Q: What does r²SCAN on HSE06 geometries give for Mg on Si's site next to Ti on Si's site in 4H-SiC (P63mc) (4H polytype, charge 0, spin 1, on the quasi-cubic site of Si and the quasi-cubic site of Si, about C1 symmetry, nucleus: Si with 4 C at 1.85 to 1.88 Å, 1.85 Å from the atom with the most spin) (remark: the ground state is unsure)?
A: The net unpaired spin inside the atomic Voronoi polyhedron is -0.001 electrons.

Task: estimate the DD-PBE0 on HSE06 geometries result for B on Si's site next to Ti on Si's site in β-Si3N4 (P63/m) (charge 0, spin 1/2, about Cs symmetry, nucleus: Ti with 4 N at 1.86 to 1.96 Å, part of the defect, 1.96 Å from the atom with the most spin).
Answer: net unpaired spin inside the atomic Voronoi polyhedron -0.014 electrons

Task: estimate the r²SCAN on HSE06 geometries result for silicon-site mercury in zincblende Si0.5Ge0.5 (an ordered alloy, charge 0, spin 1, about C3v symmetry, nucleus: Si with 4 Ge at 2.39 to 2.41 Å, 2.39 Å from the atom with the most spin, mean of 6 alike) (remark: the ground state is unsure).
Answer: net unpaired spin inside the atomic Voronoi polyhedron 0.033 electrons

Task: estimate the hybrid DFT (HSE06) result for Sn on Hf's site next to interstitial N in monoclinic HfO2 (P21/c) (charge +2, spin 1/2, about C1 symmetry, nucleus: Hf with 7 O at 2.02 to 2.26 Å and 1 N at 2.94 Å, 2.94 Å from the atom with the most spin).
Answer: net unpaired spin inside the atomic Voronoi polyhedron 0.006 electrons, s-orbital spin population in the atom's PAW sphere 0.001 electrons, integrated p spin density inside the atomic PAW sphere 0.001 electrons and d contribution to the site's PAW-sphere spin magnetisation 0.004 electrons

Q: What does r²SCAN on HSE06 geometries give for gallium-site scandium paired with a nitrogen self-interstitial in gallium mononitride (charge +2, spin 1/2, about Cs symmetry, nucleus: Ga with 4 N at 1.92 to 1.97 Å, 4.68 Å from the atom with the most spin, mean of 2 alike)?
A: The net unpaired spin inside the atomic Voronoi polyhedron is 0.002 electrons.

Q: What does DD-PBE0 on HSE06 geometries give for the titanium interstitial in gallium monoarsenide (charge +1, spin 3/2, about Td symmetry, nucleus: Ti with 4 Ga at 2.63 Å and 6 As at 2.85 Å, part of the defect and with the most spin)?
A: The net unpaired spin inside the atomic Voronoi polyhedron is 1.955 electrons.

Q: What does r²SCAN on HSE06 geometries give for a niobium substitutional in carbon (Fd-3m) (charge -1, spin 1, about Td symmetry, nucleus: C with 4 C at 1.53 to 1.55 Å, 4.38 Å from the atom with the most spin, mean of 12 alike)?
A: The net unpaired spin inside the atomic Voronoi polyhedron is 0.001 electrons.

Task: estimate the PBEsol on HSE06 geometries result for oxygen-site fluorine paired with hafnium-site lanthanum in ordered Hf0.5Zr0.5O2 (Pc) (polar orthorhombic phase, Hf and Zr in alternate (001) planes, charge +1, spin 1/2, on the O site with 1 Hf and 2 Zr at a mean 2.11 Å, about C1 symmetry, nucleus: F with 2 Zr at 2.12 to 2.21 Å and 1 La at 2.45 Å, part of the defect, 3.41 Å from the atom with the most spin) (remark: a lower, rearranged state exists).
Answer: net unpaired spin inside the atomic Voronoi polyhedron 0.000 electrons

Q: What does DD-PBE0 on HSE06 geometries give for yttrium-site germanium paired with yttrium-site silicon in cubic yttrium sesquioxide (Ia-3) (charge +1, spin 1/2, on the Y site with 6 O at a mean 2.28 Å and the Y site with 6 O at a mean 2.28 Å, about C1 symmetry, nucleus: Y with 6 O at 2.25 to 2.37 Å, 3.79 Å from the atom with the most spin) (remark: this charge is never the stable one)?
A: The net unpaired spin inside the atomic Voronoi polyhedron is 0.006 electrons.

Task: estimate the r²SCAN on HSE06 geometries result for aluminum-site hafnium paired with an aluminum vacancy defect in theta-aluminum(III) oxide (charge 0, spin 1, on the Al site with 4 O at a mean 1.77 Å and the Al site with 4 O at a mean 1.77 Å, about Cs symmetry, nucleus: Hf with 6 O at 1.83 to 2.28 Å, part of the defect, 3.36 Å from the atom with the most spin) (remark: the ground state is unsure).
Answer: net unpaired spin inside the atomic Voronoi polyhedron -0.001 electrons

Task: estimate the r²SCAN on HSE06 geometries result for oxygen-site sulfur in monoclinic gallium sesquioxide (charge +3, spin 1/2, on the O site with 3 Ga at a mean 1.91 Å, about C1 symmetry, nucleus: Ga with 5 O at 1.89 to 2.03 Å and 1 S at 2.51 Å, 2.51 Å from the atom with the most spin) (remark: this charge is never the stable one).
Answer: net unpaired spin inside the atomic Voronoi polyhedron 0.010 electrons

Task: estimate the DD-PBE0 on HSE06 geometries result for Se on N's site in wurtzite AlN (P63mc) (charge 0, spin 1/2, about Cs symmetry, nucleus: Se with 4 Al at 2.28 to 2.36 Å, part of the defect, 2.36 Å from the atom with the most spin).
Answer: net unpaired spin inside the atomic Voronoi polyhedron 0.000 electrons

Task: estimate the DD-PBE0 on HSE06 geometries result for a gold substitutional paired with the iron interstitial in elemental silicon (charge +1, spin 1, about Cs symmetry, nucleus: Si with 4 Si at 2.35 to 2.41 Å and 1 Fe at 2.66 Å, 2.66 Å from the atom with the most spin) (remark: may be spin-contaminated).
Answer: net unpaired spin inside the atomic Voronoi polyhedron 0.013 electrons

Task: estimate the DD-PBE0 on HSE06 geometries result for Cu on Sn's site in rutile SnO2 (P42/mnm) (charge 0, spin 3/2, about C2v symmetry, nucleus: Sn with 6 O at 2.02 to 2.22 Å, 3.92 Å from the atom with the most spin, mean of 2 alike) (remark: the ground state is unsure).
Answer: net unpaired spin inside the atomic Voronoi polyhedron -0.006 electrons

Task: estimate the PBEsol on HSE06 geometries result for a platinum substitutional in germanium (at the measured lattice, charge -1, spin 1/2, about Cs symmetry, nucleus: Ge with 4 Ge at 2.45 to 2.49 Å, 3.85 Å from the atom with the most spin, mean of 2 alike) (remark: not a gapped ground state in this method; sensitive to the k-mesh).
Answer: net unpaired spin inside the atomic Voronoi polyhedron 0.011 electrons

Task: estimate the hybrid DFT (HSE06) result for La on Zr's site next to Ti on Zr's site in monoclinic ZrO2 (P21/c) (charge -2, spin 1/2, about C1 symmetry, nucleus: Zr with 7 O at 2.06 to 2.23 Å, 3.27 Å from the atom with the most spin).
Answer: net unpaired spin inside the atomic Voronoi polyhedron 0.000 electrons

Task: estimate the r²SCAN on HSE06 geometries result for Zr on La's site next to a vacancy of O in hexagonal La2O3 (P-3m1) (charge 0, spin 1/2, on the O site with 4 La at a mean 2.39 Å, about Cs symmetry, nucleus: La with 7 O at 2.36 to 2.69 Å, 5.85 Å from the atom with the most spin) (remark: this charge is never the stable one).
Answer: net unpaired spin inside the atomic Voronoi polyhedron 0.013 electrons

Task: estimate the PBEsol on HSE06 geometries result for Rh on In's site in bixbyite In2O3 (Ia-3) (charge +1, spin 1/2, on the In site with 6 O at a mean 2.18 Å, about Ci symmetry, nucleus: Rh with 6 O at 1.99 to 2.05 Å, part of the defect and with the most spin).
Answer: net unpaired spin inside the atomic Voronoi polyhedron 0.595 electrons

Q: What does DD-PBE0 on HSE06 geometries give for silicon-site germanium paired with silicon-site zirconium in α-quartz silicon(IV) oxide (P3_221) (charge -1, spin 1/2, about C1 symmetry, nucleus: Si with 4 O at 1.59 to 1.64 Å, 3.08 Å from the atom with the most spin) (remark: a lower, rearranged state exists)?
A: The net unpaired spin inside the atomic Voronoi polyhedron is 0.007 electrons.

Task: estimate the PBEsol on HSE06 geometries result for phosphorus-site nitrogen paired with antisite phosphorus on the indium sublattice in indium monophosphide (charge +1, spin 1/2, about C3v symmetry, nucleus: In with 4 P at 2.55 to 2.56 Å, 4.43 Å from the atom with the most spin, mean of 3 alike) (remark: this charge is never the stable one).
Answer: net unpaired spin inside the atomic Voronoi polyhedron -0.001 electrons

Q: What does PBEsol on HSE06 geometries give for germanium-site arsenic paired with oxygen-site fluorine in rutile germanium(IV) oxide (charge +1, spin 1/2, about Cs symmetry, nucleus: F with 2 Ge at 1.92 to 1.98 Å, part of the defect, 2.25 Å from the atom with the most spin) (remark: this charge is never the stable one)?
A: The net unpaired spin inside the atomic Voronoi polyhedron is 0.059 electrons.

Q: What does r²SCAN on HSE06 geometries give for magnesium-site titanium in magnesium monoxide (charge +1, spin 1/2, about D4h symmetry, nucleus: Ti with 6 O at 2.01 to 2.09 Å, part of the defect and with the most spin)?
A: The net unpaired spin inside the atomic Voronoi polyhedron is 0.881 electrons.